Relaxed structures from a DFT study of Ti substituting for Al at the coincidence interface of Al3Sc(111) with N-terminated wurtzite AlN(000-1)

They can include metastable forms and reference structures, such as a clean host or a free molecule. Learned potentials proposed many of the starting structures, and made any amorphous part.

A periodic cell (Al132N52Sc27Ti, net moment 0.8 μB), relaxed in r2SCAN with the first 42 atoms held:
212
Lattice="11.5584 0 0 -5.7792 10.0099 0 0.4357 -1.8215 26.6868" pbc="T T T"
Al 9.463 2.091 21.524
N 1.896 -0.734 21.646
N 5.02 0.044 21.645
N 8.093 0.797 21.587
N -0.288 1.554 21.588
N 5.932 3.157 21.632
N -2.54 3.924 21.591
N 0.586 4.606 21.641
N 3.678 5.422 21.628
N -1.651 6.96 21.646
N 4.521 8.515 21.634
N 2.839 2.342 21.706
N 6.767 6.238 21.708
N 1.432 7.695 21.701
Al 0.093 -0.245 22.242
Al 3.24 0.523 22.241
Al 6.345 1.363 22.238
Al 4.173 3.673 22.249
Al -1.172 5.153 22.244
Al 1.919 5.875 22.246
Al 4.947 6.727 22.242
Al -3.413 7.491 22.241
Al -0.34 8.261 22.237
Al 8.54 -0.987 22.253
Al 1.031 2.829 22.266
Al 7.252 4.425 22.26
Al 2.216 -0.417 24.783
Al 5.123 -0.433 24.786
Al 5.075 4.538 24.823
Al 2.209 4.629 24.821
Al -2.12 7.066 24.789
Al 3.72 7.064 24.816
Al 8.05 -0.421 24.884
Al 10.939 -0.405 24.853
Al 6.552 2.018 24.858
Al 0.74 2.106 24.886
Sc 3.612 2.074 24.883
Al 7.989 4.525 24.888
Al -0.712 4.599 24.859
Sc 6.587 7.032 24.88
Sc 0.801 7.121 24.885
Sc 9.444 2.069 24.973
Al 3.229 2.214 0.537
Al 1.766 4.746 0.543
Al 4.667 4.709 0.525
Al 0.322 7.234 0.523
Al 6.1 7.206 0.54
Al -3.995 9.737 0.536
Al -1.123 9.729 0.534
Al 1.806 9.729 0.538
Al 4.683 9.736 0.519
Sc 0.36 2.246 0.578
Sc 6.122 2.188 0.578
Al 9.025 2.214 0.575
Al -1.116 4.744 0.58
Al 7.541 4.708 0.578
Sc -2.589 7.235 0.578
Sc 3.224 7.227 0.576
Al 6.112 0.547 2.918
Sc 9.006 0.543 2.915
Al 0.334 0.556 2.919
Sc 3.218 0.551 2.911
Al 4.666 3.044 2.928
Al 7.555 3.047 2.949
Al -1.114 3.057 2.948
Al 1.774 3.059 2.923
Sc 6.096 5.55 2.919
Al -2.569 5.554 2.947
Sc 0.329 5.566 2.921
Al 3.215 5.558 2.925
Al -4.014 8.056 2.914
Al -1.122 8.059 2.921
Al 1.778 8.059 2.922
Al 4.663 8.054 2.92
Al 1.763 1.385 5.286
Al 4.665 1.384 5.284
Al 7.56 1.374 5.3
Al 10.434 1.382 5.304
Al 0.322 3.898 5.303
Sc 3.209 3.888 5.282
Al 6.104 3.884 5.308
Al -1.114 6.382 5.303
Al 1.772 6.392 5.297
Al 4.652 6.39 5.296
Al 7.528 6.377 5.295
Al -2.568 8.887 5.268
Sc 0.331 8.889 5.271
Al 3.216 8.889 5.296
Sc 6.1 8.887 5.27
Sc 8.992 3.888 5.36
Al 4.597 -0.288 7.64
Sc -2.623 7.216 7.602
Al 0.297 7.204 7.649
Al 7.514 -0.318 7.675
Al 10.433 -0.254 7.651
Al 1.784 -0.24 7.659
Al 3.234 2.167 7.656
Sc 6.148 2.176 7.672
Al 8.997 2.211 7.721
Sc 0.317 2.27 7.658
Al 1.79 4.703 7.683
Al 4.679 4.69 7.655
Sc 3.214 7.215 7.687
Al 6.089 7.27 7.672
Al -1.185 4.733 7.818
Al 7.581 4.716 7.791
Al 0.416 0.643 9.892
Al 4.695 2.854 9.916
Al -1.29 8.08 9.856
Al 5.885 0.341 10.026
Al 2.004 2.957 10.037
Al 3.266 5.503 10.029
Al 1.715 8.014 10.034
Al -4.068 8.247 10.013
Sc 8.865 0.537 10.071
Sc 0.418 5.478 10.109
Sc 6.074 5.635 10.066
Al 4.655 8.159 10.055
Al -1.193 3.144 10.173
Al 7.592 3.101 10.172
Ti -2.625 5.66 10.349
Sc 3.216 0.576 11.993
Sc 0.095 -0.526 12.329
Al 6.331 1.617 12.307
Sc 3.83 3.844 12.296
Sc -0.05 8.32 12.259
Al 9.611 1.833 12.415
Al 0.79 2.621 12.369
Al 7.262 4.585 12.384
Al -1.165 5.189 12.435
Al 1.945 6.199 12.44
Al 4.753 6.629 12.43
Al -3.211 7.42 12.351
Al 2.976 8.872 12.439
N 3.247 0.559 14.17
N 6.375 1.351 14.261
N 9.455 2.089 14.313
N 1.005 2.86 14.314
N 7.261 4.423 14.301
N -1.186 5.151 14.342
N -3.412 7.459 14.287
N -0.308 8.263 14.343
N 8.576 -0.972 14.395
N 0.135 -0.247 14.408
N 4.107 3.647 14.362
N 1.904 5.944 14.387
N 5.02 6.707 14.377
Al 1.949 -0.735 14.81
Al 5.012 0.067 14.791
Al 2.79 2.326 14.815
Al 5.897 3.146 14.815
Al 8.122 0.817 14.864
Al -0.314 1.56 14.862
Al -2.534 3.881 14.857
Al 0.594 4.649 14.86
Al 3.676 5.439 14.898
Al 6.798 6.215 14.854
Al -1.631 6.971 14.85
Al 1.464 7.745 14.881
Al 4.566 8.493 14.902
N 1.939 -0.738 16.729
N 5.015 0.058 16.714
N 2.796 2.327 16.727
N 5.914 3.131 16.73
N 8.13 0.825 16.792
N -0.328 1.583 16.79
N -2.537 3.879 16.782
N 0.581 4.647 16.765
N 3.683 5.429 16.794
N 6.803 6.208 16.753
N -1.647 6.967 16.751
N 1.453 7.737 16.776
N 4.567 8.497 16.794
Al 8.565 -1.002 17.294
Al 0.146 -0.24 17.259
Al 3.245 0.551 17.291
Al 6.331 1.34 17.275
Al 9.463 2.093 17.34
Al 1.039 2.859 17.285
Al 4.126 3.622 17.274
Al 7.229 4.418 17.285
Al -1.187 5.178 17.283
Al 1.901 5.942 17.306
Al 5.023 6.705 17.312
Al -3.42 7.48 17.297
Al -0.319 8.266 17.278
N 8.547 -1.017 19.194
N 0.143 -0.249 19.169
N 3.238 0.55 19.198
N 6.318 1.333 19.174
N 1.061 2.853 19.187
N 4.133 3.624 19.187
N 7.223 4.437 19.186
N -1.185 5.19 19.181
N 1.898 5.933 19.208
N 5.016 6.712 19.211
N -3.427 7.477 19.203
N -0.321 8.261 19.193
N 9.463 2.093 19.331
Al 1.912 -0.742 19.743
Al 5.006 0.039 19.744
Al 8.044 0.74 19.683
Al -0.21 1.539 19.682
Al 5.907 3.138 19.74
Al -2.562 3.995 19.688
Al 0.586 4.639 19.746
Al 3.681 5.421 19.733
Al -1.645 6.979 19.742
Al 4.556 8.504 19.736
Al 2.83 2.346 19.772
Al 6.778 6.226 19.775
Al 1.44 7.709 19.766

A periodic cell (Al132N52Sc27Ti, net moment 0.8 μB), relaxed in r2SCAN with the first 42 atoms held:
212
Lattice="11.5584 0 0 -5.7792 10.0099 0 0.4357 -1.8215 26.6868" pbc="T T T"
Al 9.463 2.091 21.524
N 1.896 -0.734 21.646
N 5.02 0.044 21.645
N 8.093 0.797 21.587
N -0.288 1.554 21.588
N 5.932 3.157 21.632
N -2.54 3.924 21.591
N 0.586 4.606 21.641
N 3.678 5.422 21.628
N -1.651 6.96 21.646
N 4.521 8.515 21.634
N 2.839 2.342 21.706
N 6.767 6.238 21.708
N 1.432 7.695 21.701
Al 0.093 -0.245 22.242
Al 3.24 0.523 22.241
Al 6.345 1.363 22.238
Al 4.173 3.673 22.249
Al -1.172 5.153 22.244
Al 1.919 5.875 22.246
Al 4.947 6.727 22.242
Al -3.413 7.491 22.241
Al -0.34 8.261 22.237
Al 8.54 -0.987 22.253
Al 1.031 2.829 22.266
Al 7.252 4.425 22.26
Al 2.216 -0.417 24.783
Al 5.123 -0.433 24.786
Al 5.075 4.538 24.823
Al 2.209 4.629 24.821
Al -2.12 7.066 24.789
Al 3.72 7.064 24.816
Al 8.05 -0.421 24.884
Al 10.939 -0.405 24.853
Al 6.552 2.018 24.858
Al 0.74 2.106 24.886
Sc 3.612 2.074 24.883
Al 7.989 4.525 24.888
Al -0.712 4.599 24.859
Sc 6.587 7.032 24.88
Sc 0.801 7.121 24.885
Sc 9.444 2.069 24.973
Al 3.24 2.211 0.535
Al 1.777 4.744 0.539
Al 4.679 4.708 0.523
Al 0.333 7.232 0.521
Al 6.112 7.204 0.542
Al -3.984 9.736 0.536
Al -1.11 9.727 0.535
Al 1.817 9.726 0.538
Al 4.695 9.733 0.523
Sc 0.372 2.244 0.58
Sc 6.135 2.187 0.574
Al 9.037 2.212 0.577
Al -1.105 4.743 0.578
Al 7.553 4.708 0.578
Sc -2.577 7.234 0.579
Sc 3.236 7.225 0.576
Sc 3.239 0.547 2.911
Al 6.134 0.541 2.914
Sc 9.029 0.539 2.918
Al 0.356 0.554 2.929
Al 4.687 3.043 2.92
Al 7.579 3.043 2.946
Al 1.795 3.055 2.917
Sc 6.119 5.547 2.921
Al -2.545 5.551 2.949
Sc 0.352 5.563 2.915
Al 3.236 5.555 2.922
Al 4.684 8.05 2.924
Al -3.99 8.052 2.924
Al -1.103 8.056 2.919
Al 1.798 8.056 2.92
Al -1.09 3.054 2.95
Al 1.792 1.382 5.284
Al 4.692 1.378 5.268
Al 7.597 1.365 5.294
Al 10.467 1.377 5.31
Al 0.353 3.893 5.301
Sc 3.239 3.886 5.27
Al 6.134 3.888 5.303
Al -1.091 6.379 5.302
Al 1.797 6.385 5.297
Al 4.681 6.384 5.296
Al 7.566 6.374 5.303
Al -2.538 8.88 5.286
Sc 0.357 8.883 5.268
Al 3.244 8.878 5.296
Sc 6.13 8.879 5.283
Sc 9.019 3.878 5.361
Al 3.272 2.158 7.639
Sc 6.165 2.163 7.601
Al 4.715 4.698 7.649
Al 0.327 7.196 7.647
Al 4.639 -0.301 7.655
Al 7.54 -0.331 7.672
Al 10.478 -0.26 7.658
Al 1.828 -0.249 7.661
Sc 0.363 2.268 7.675
Al -1.093 4.718 7.722
Al 1.841 4.697 7.675
Sc -2.582 7.181 7.657
Sc 3.245 7.216 7.686
Al 6.133 7.241 7.685
Al 9.005 2.239 7.794
Al 7.595 4.648 7.819
Al 4.746 2.886 9.849
Al 0.495 0.667 9.919
Al -1.228 8.087 9.886
Al 5.988 0.4 10.014
Al 2.083 2.958 10.029
Al 3.303 5.518 10.037
Al 1.71 7.994 10.05
Al 4.702 8.12 10.034
Al -4.026 8.297 10.035
Sc 8.956 0.472 10.068
Sc 0.423 5.447 10.065
Sc 6.147 5.661 10.108
Al -1.163 3.058 10.183
Al -2.587 5.436 10.166
Ti 7.51 2.932 10.353
Sc 3.223 0.52 11.996
Sc 0.08 -0.572 12.309
Al 0.758 2.67 12.308
Sc 3.934 3.829 12.26
Sc -0.046 8.382 12.316
Al 6.295 1.533 12.365
Al 9.29 2.004 12.393
Al 7.193 4.43 12.436
Al -1.075 5.413 12.405
Al 1.935 6.186 12.426
Al 4.765 6.628 12.44
Al -3.125 7.403 12.354
Al 2.983 8.849 12.441
N 3.22 0.551 14.172
N 6.362 1.35 14.312
N 9.428 2.093 14.312
N 0.968 2.856 14.258
N 4.104 3.638 14.345
N 7.239 4.432 14.34
N -1.214 5.161 14.303
N -3.441 7.476 14.292
N 8.562 -0.976 14.398
N 0.114 -0.24 14.386
N 1.885 5.937 14.373
N 5.001 6.707 14.387
N -0.305 8.275 14.384
Al 1.921 -0.729 14.821
Al 4.992 0.072 14.806
Al -0.348 1.561 14.84
Al 2.765 2.327 14.788
Al 0.566 4.645 14.839
Al -1.651 6.987 14.836
Al 8.112 0.809 14.885
Al 5.885 3.141 14.852
Al -2.549 3.889 14.857
Al 3.661 5.43 14.887
Al 6.782 6.225 14.856
Al 1.46 7.738 14.894
Al 4.554 8.494 14.899
N 1.921 -0.732 16.735
N 4.996 0.062 16.728
N 2.776 2.333 16.707
N 0.563 4.645 16.746
N -1.662 6.966 16.745
N 8.122 0.822 16.805
N -0.341 1.585 16.775
N 5.898 3.133 16.752
N -2.545 3.884 16.782
N 3.669 5.425 16.787
N 6.791 6.214 16.758
N 1.448 7.732 16.785
N 4.558 8.5 16.793
Al 8.558 -1.005 17.301
Al 0.131 -0.235 17.261
Al 3.228 0.558 17.291
Al 6.319 1.338 17.283
Al 9.455 2.097 17.34
Al 1.023 2.859 17.279
Al 4.107 3.622 17.277
Al 7.22 4.425 17.286
Al -1.199 5.183 17.283
Al 1.889 5.936 17.303
Al 5.01 6.706 17.307
Al -3.432 7.483 17.296
Al -0.332 8.265 17.272
N 8.542 -1.018 19.199
N 0.134 -0.246 19.17
N 3.228 0.555 19.198
N 6.313 1.333 19.18
N 1.053 2.854 19.181
N 4.123 3.624 19.188
N 7.218 4.439 19.187
N -1.19 5.192 19.18
N 1.89 5.929 19.205
N 5.007 6.711 19.209
N -3.433 7.48 19.203
N -0.328 8.261 19.191
N 9.46 2.094 19.33
Al 1.906 -0.74 19.743
Al 4.999 0.039 19.742
Al 8.04 0.74 19.683
Al -0.216 1.54 19.683
Al 5.901 3.139 19.739
Al -2.567 3.997 19.688
Al 0.579 4.639 19.747
Al 3.674 5.421 19.733
Al -1.651 6.981 19.742
Al 4.55 8.504 19.737
Al 2.822 2.347 19.774
Al 6.772 6.228 19.774
Al 1.433 7.708 19.764

A periodic cell (Al132N52Sc27Ti, net moment 1.3 μB), relaxed in r2SCAN with the first 42 atoms held:
212
Lattice="11.5584 0 0 -5.7792 10.0099 0 0.4357 -1.8215 26.6868" pbc="T T T"
Al 9.463 2.091 21.524
N 1.896 -0.734 21.646
N 5.02 0.044 21.645
N 8.093 0.797 21.587
N -0.288 1.554 21.588
N 5.932 3.157 21.632
N -2.54 3.924 21.591
N 0.586 4.606 21.641
N 3.678 5.422 21.628
N -1.651 6.96 21.646
N 4.521 8.515 21.634
N 2.839 2.342 21.706
N 6.767 6.238 21.708
N 1.432 7.695 21.701
Al 0.093 -0.245 22.242
Al 3.24 0.523 22.241
Al 6.345 1.363 22.238
Al 4.173 3.673 22.249
Al -1.172 5.153 22.244
Al 1.919 5.875 22.246
Al 4.947 6.727 22.242
Al -3.413 7.491 22.241
Al -0.34 8.261 22.237
Al 8.54 -0.987 22.253
Al 1.031 2.829 22.266
Al 7.252 4.425 22.26
Al 2.216 -0.417 24.783
Al 5.123 -0.433 24.786
Al 5.075 4.538 24.823
Al 2.209 4.629 24.821
Al -2.12 7.066 24.789
Al 3.72 7.064 24.816
Al 8.05 -0.421 24.884
Al 10.939 -0.405 24.853
Al 6.552 2.018 24.858
Al 0.74 2.106 24.886
Sc 3.612 2.074 24.883
Al 7.989 4.525 24.888
Al -0.712 4.599 24.859
Sc 6.587 7.032 24.88
Sc 0.801 7.121 24.885
Sc 9.444 2.069 24.973
Al 3.242 2.226 0.539
Al 4.68 4.721 0.523
Al 1.779 4.759 0.541
Al 0.334 7.245 0.523
Al 6.113 7.219 0.544
Al -3.982 9.75 0.537
Al -1.109 9.74 0.538
Al 1.819 9.739 0.54
Al 4.698 9.746 0.524
Sc 6.136 2.2 0.578
Al 9.038 2.224 0.578
Sc 0.373 2.257 0.578
Al 7.554 4.721 0.578
Al -1.103 4.757 0.578
Sc -2.576 7.248 0.582
Sc 3.238 7.239 0.58
Al 0.358 0.575 2.928
Sc 3.242 0.574 2.918
Al 6.136 0.565 2.921
Sc 9.032 0.564 2.922
Al -1.088 3.079 2.945
Al 1.8 3.081 2.921
Al 4.688 3.067 2.922
Al 7.58 3.068 2.944
Al -2.543 5.577 2.945
Sc 0.355 5.588 2.919
Al 3.239 5.581 2.927
Sc 6.121 5.574 2.923
Al -3.991 8.081 2.924
Al -1.101 8.082 2.927
Al 1.804 8.081 2.928
Al 4.687 8.076 2.929
Al 1.797 1.42 5.292
Al 4.7 1.413 5.284
Al 7.592 1.399 5.294
Al 10.47 1.406 5.307
Al 0.362 3.926 5.3
Sc 3.247 3.919 5.276
Al 6.133 3.921 5.303
Sc 9.026 3.915 5.339
Al -1.084 6.421 5.295
Al 1.803 6.421 5.303
Al 4.686 6.421 5.305
Al 7.564 6.417 5.301
Al -2.534 8.916 5.285
Sc 0.362 8.919 5.278
Al 3.251 8.92 5.308
Sc 6.135 8.922 5.298
Al 4.644 -0.252 7.644
Sc 6.189 2.222 7.645
Sc 0.354 2.299 7.639
Sc -2.579 7.23 7.648
Al 7.558 -0.275 7.693
Al 1.838 -0.195 7.689
Al 10.483 -0.223 7.692
Al 3.275 2.214 7.662
Al 9.035 2.241 7.721
Al 1.843 4.727 7.685
Al 4.715 4.736 7.656
Al 7.575 4.749 7.711
Al -1.089 4.76 7.708
Al 0.331 7.245 7.659
Sc 3.245 7.255 7.701
Al 6.131 7.286 7.691
Al 4.749 2.939 9.889
Al -1.268 8.153 9.896
Al 5.939 0.416 10.022
Al 0.523 0.723 9.98
Al 2.068 3.032 10.014
Al 1.716 8.043 10.036
Al -4.052 8.314 10.015
Sc 8.957 0.582 10.131
Al -1.144 3.15 10.11
Al 7.584 3.097 10.093
Sc 0.391 5.521 10.071
Al -2.551 5.602 10.142
Al 3.321 5.55 10.056
Sc 6.173 5.671 10.092
Al 4.681 8.163 10.059
Sc 3.205 0.558 11.968
Sc 0.082 -0.573 12.331
Al 6.421 1.572 12.347
Ti 0.655 2.581 12.267
Sc 3.799 3.812 12.293
Al -3.226 7.338 12.32
Sc -0.009 8.399 12.289
Al 7.381 4.424 12.429
Al -1.238 4.928 12.421
Al 1.919 6.193 12.423
Al 4.762 6.614 12.425
Al 2.964 8.847 12.446
Al 9.307 2.251 12.465
N 3.236 0.523 14.161
N 0.961 2.822 14.248
N 6.36 1.329 14.291
N -3.427 7.439 14.258
N 0.118 -0.274 14.402
N 9.419 2.07 14.393
N 4.09 3.626 14.353
N 7.222 4.41 14.356
N -1.211 5.156 14.352
N 1.888 5.924 14.367
N 4.998 6.686 14.371
N -0.312 8.255 14.352
N 2.787 9.018 14.401
Al 1.935 -0.756 14.808
Al 4.995 0.05 14.807
Al 2.764 2.297 14.779
Al 5.875 3.128 14.838
Al 0.565 4.635 14.831
Al 6.777 6.198 14.848
Al -1.638 6.96 14.837
Al 8.11 0.791 14.891
Al -0.363 1.525 14.86
Al -2.558 3.88 14.878
Al 3.659 5.417 14.893
Al 1.455 7.723 14.884
Al 4.551 8.469 14.906
N 1.926 -0.753 16.725
N 4.999 0.046 16.724
N 2.775 2.312 16.702
N 5.894 3.116 16.747
N 0.57 4.628 16.744
N -1.661 6.961 16.747
N 8.113 0.802 16.816
N -0.337 1.566 16.788
N -2.551 3.876 16.806
N 3.669 5.415 16.789
N 6.789 6.206 16.753
N 1.443 7.719 16.778
N 4.555 8.483 16.797
Al 8.553 -1.02 17.303
Al 0.135 -0.254 17.26
Al 3.229 0.541 17.288
Al 6.317 1.326 17.286
Al 9.451 2.083 17.334
Al 1.025 2.845 17.278
Al 4.105 3.606 17.271
Al 7.214 4.412 17.284
Al -1.197 5.171 17.277
Al 1.888 5.923 17.303
Al 5.011 6.692 17.313
Al -3.43 7.468 17.298
Al -0.332 8.253 17.277
N 8.541 -1.028 19.201
N 0.136 -0.257 19.17
N 3.228 0.545 19.196
N 6.31 1.326 19.183
N 1.054 2.847 19.182
N 4.121 3.616 19.185
N 7.213 4.433 19.188
N -1.187 5.187 19.179
N 1.89 5.923 19.205
N 5.007 6.703 19.212
N -3.433 7.471 19.205
N -0.327 8.255 19.194
N 9.459 2.086 19.332
Al 1.906 -0.748 19.743
Al 4.998 0.033 19.743
Al 8.04 0.735 19.681
Al -0.217 1.532 19.679
Al 5.898 3.133 19.738
Al -2.568 3.99 19.68
Al 0.579 4.632 19.746
Al 3.673 5.414 19.732
Al -1.65 6.973 19.741
Al 4.55 8.496 19.737
Al 2.822 2.34 19.772
Al 6.771 6.22 19.775
Al 1.433 7.701 19.766

A periodic cell (Al132N52Sc27Ti, net moment 1.3 μB), relaxed in r2SCAN with the first 42 atoms held:
212
Lattice="11.5584 0 0 -5.7792 10.0099 0 0.4357 -1.8215 26.6868" pbc="T T T"
Al 9.463 2.091 21.524
N 1.896 -0.734 21.646
N 5.02 0.044 21.645
N 8.093 0.797 21.587
N -0.288 1.554 21.588
N 5.932 3.157 21.632
N -2.54 3.924 21.591
N 0.586 4.606 21.641
N 3.678 5.422 21.628
N -1.651 6.96 21.646
N 4.521 8.515 21.634
N 2.839 2.342 21.706
N 6.767 6.238 21.708
N 1.432 7.695 21.701
Al 0.093 -0.245 22.242
Al 3.24 0.523 22.241
Al 6.345 1.363 22.238
Al 4.173 3.673 22.249
Al -1.172 5.153 22.244
Al 1.919 5.875 22.246
Al 4.947 6.727 22.242
Al -3.413 7.491 22.241
Al -0.34 8.261 22.237
Al 8.54 -0.987 22.253
Al 1.031 2.829 22.266
Al 7.252 4.425 22.26
Al 2.216 -0.417 24.783
Al 5.123 -0.433 24.786
Al 5.075 4.538 24.823
Al 2.209 4.629 24.821
Al -2.12 7.066 24.789
Al 3.72 7.064 24.816
Al 8.05 -0.421 24.884
Al 10.939 -0.405 24.853
Al 6.552 2.018 24.858
Al 0.74 2.106 24.886
Sc 3.612 2.074 24.883
Al 7.989 4.525 24.888
Al -0.712 4.599 24.859
Sc 6.587 7.032 24.88
Sc 0.801 7.121 24.885
Sc 9.444 2.069 24.973
Al 3.224 2.217 0.538
Al 4.663 4.713 0.523
Al 1.761 4.751 0.542
Al 0.316 7.239 0.525
Al 6.095 7.21 0.541
Al -4 9.741 0.538
Al -1.127 9.732 0.537
Al 1.799 9.73 0.542
Al 4.679 9.738 0.522
Sc 0.354 2.25 0.579
Sc 6.117 2.191 0.578
Al 9.018 2.216 0.577
Al 7.536 4.713 0.576
Al -1.121 4.75 0.579
Sc -2.593 7.24 0.58
Sc 3.219 7.231 0.58
Al 6.101 0.549 2.924
Sc 8.996 0.549 2.922
Al 0.324 0.561 2.923
Sc 3.208 0.557 2.917
Al -1.122 3.065 2.944
Al 1.767 3.067 2.92
Al 4.656 3.05 2.925
Al 7.545 3.054 2.943
Al -2.577 5.563 2.946
Sc 0.32 5.575 2.922
Al 3.204 5.567 2.928
Sc 6.087 5.559 2.919
Al -4.023 8.063 2.921
Al -1.131 8.068 2.928
Al 1.767 8.066 2.93
Al 4.652 8.06 2.926
Al 1.749 1.397 5.284
Al 4.649 1.392 5.283
Al 7.542 1.377 5.297
Al 10.419 1.385 5.305
Al 0.314 3.91 5.295
Sc 3.196 3.898 5.276
Al 6.084 3.896 5.294
Sc 8.979 3.894 5.338
Al -1.13 6.398 5.306
Al 1.752 6.4 5.309
Al 4.639 6.397 5.301
Al 7.521 6.395 5.301
Al -2.585 8.892 5.293
Sc 0.308 8.896 5.296
Al 3.199 8.893 5.305
Sc 6.085 8.896 5.278
Al 3.216 2.182 7.642
Sc 6.128 2.195 7.642
Sc 0.301 2.281 7.646
Sc -2.628 7.2 7.643
Al 4.572 -0.277 7.685
Al 7.503 -0.302 7.69
Al 10.421 -0.252 7.659
Al 1.766 -0.236 7.667
Al 8.978 2.218 7.71
Al -1.137 4.736 7.721
Al 1.779 4.716 7.692
Al 4.661 4.708 7.657
Al 7.523 4.717 7.708
Al 0.274 7.222 7.688
Sc 3.196 7.225 7.701
Al 6.085 7.276 7.688
Al 0.393 0.675 9.895
Al 4.669 2.871 9.885
Al 5.922 0.384 10.015
Al 1.99 2.97 10.023
Al 3.276 5.505 10.036
Al -1.348 8.139 9.976
Al -4.123 8.319 10.017
Sc 8.876 0.539 10.093
Al -1.158 3.049 10.097
Al 7.517 3.025 10.133
Al -2.616 5.466 10.109
Sc 0.332 5.502 10.128
Sc 6.124 5.618 10.07
Al 1.694 8.013 10.053
Al 4.633 8.145 10.061
Sc 3.244 0.525 11.97
Sc 0.122 -0.582 12.306
Al 6.386 1.559 12.339
Al 0.753 2.758 12.347
Sc 3.841 3.828 12.288
Ti -3.017 7.31 12.253
Sc 0.004 8.397 12.317
Al 9.365 2.187 12.439
Al 7.448 4.482 12.419
Al 1.965 6.192 12.433
Al 4.781 6.609 12.422
Al 2.991 8.865 12.437
Al -1.283 4.943 12.458
N 3.258 0.559 14.162
N -3.385 7.456 14.227
N 6.387 1.346 14.286
N 0.996 2.852 14.288
N 7.247 4.407 14.35
N 0.143 -0.244 14.377
N 9.46 2.066 14.369
N 4.112 3.638 14.353
N -1.178 5.138 14.384
N 1.907 5.939 14.379
N 5.028 6.704 14.366
N -0.273 8.274 14.377
N 2.813 9.025 14.392
Al 1.961 -0.737 14.785
Al 5.018 0.07 14.807
Al 2.789 2.32 14.804
Al 5.898 3.14 14.838
Al 6.809 6.206 14.826
Al -1.593 6.961 14.834
Al 8.138 0.799 14.881
Al -0.32 1.55 14.864
Al -2.535 3.869 14.878
Al 0.595 4.646 14.865
Al 3.685 5.433 14.889
Al 1.488 7.736 14.898
Al 4.582 8.49 14.895
N 1.944 -0.743 16.711
N 5.016 0.058 16.725
N 2.795 2.324 16.718
N 5.91 3.124 16.747
N 6.813 6.214 16.737
N -1.642 6.967 16.742
N 8.132 0.81 16.808
N -0.317 1.575 16.793
N -2.535 3.873 16.806
N 0.593 4.641 16.769
N 3.691 5.425 16.788
N 1.467 7.729 16.788
N 4.577 8.495 16.788
Al 8.576 -1.01 17.303
Al 0.155 -0.245 17.26
Al 3.245 0.548 17.288
Al 6.335 1.335 17.285
Al 9.468 2.086 17.34
Al 1.043 2.853 17.29
Al 4.125 3.618 17.276
Al 7.231 4.42 17.28
Al -1.183 5.176 17.277
Al 1.911 5.934 17.312
Al 5.034 6.703 17.304
Al -3.412 7.478 17.288
Al -0.314 8.262 17.274
N 8.554 -1.022 19.201
N 0.148 -0.253 19.169
N 3.237 0.548 19.196
N 6.321 1.33 19.182
N 1.063 2.85 19.19
N 4.132 3.622 19.189
N 7.222 4.439 19.185
N -1.18 5.191 19.18
N 1.903 5.929 19.211
N 5.019 6.709 19.206
N -3.424 7.476 19.199
N -0.317 8.259 19.192
N 9.467 2.088 19.334
Al 1.916 -0.745 19.743
Al 5.007 0.037 19.742
Al 8.048 0.737 19.683
Al -0.209 1.535 19.682
Al 5.908 3.138 19.738
Al -2.56 3.994 19.68
Al 0.587 4.638 19.746
Al 3.685 5.42 19.733
Al -1.642 6.977 19.739
Al 4.561 8.5 19.737
Al 2.831 2.343 19.773
Al 6.781 6.225 19.773
Al 1.443 7.706 19.765
